{"formula": "Al4SnGeTe2", "sg": "I-4", "case": "+1.2% uniaxial strain parallel to [110]", "xc": "PBEsol", "cell volume per atom [Å³ per atom]": 28.5}